thermal ALD of Ni on Ni(111) from Ni(Me-amd)2, then N₂O (doses: 10 Pa for 2 s then 100 Pa for 10 s, with 5 s purges, Me-amd: N,N'-dimethylacetamidinate) was studied in a mean-field microkinetic model on optB88-vdW//rev-vdW-DF2 (worse than guessing on published processes) (remark: this model missed its lab check; the model has no sink for the precursor's carbon, so any that stays limits growth; no growth of Ni, with solid C favoured; that may be false, as this functional puts deposition too far uphill; not yet steady), where its net Ni gain per ALD cycle at a substrate temperature of 100 °C equals 0.0084 atoms/nm².
Within a mean-field microkinetic model on r2SCAN+rVV10//rev-vdW-DF2 (worse than guessing on published processes), thermal ALD of NiSi on Ni/Si-terminated NiSi(010) (axes b < a < c) from Ni(EtCp)2, then Si3H8 (doses: 10 Pa for 2 s then 100 Pa for 10 s, with 5 s purges) (remark: this model missed its lab check; growth from the precursor alone may be false; the model has no sink for the precursor's carbon, so any that stays limits growth; no growth of NiSi, with solid SiC favoured; that may be false, as this functional puts deposition too far uphill) is found to have a net Ni gain per ALD cycle at a substrate temperature of 200 °C of 0.00 atoms/nm² and a net Si gain per ALD cycle at a substrate temperature of 200 °C of 0.00 atoms/nm².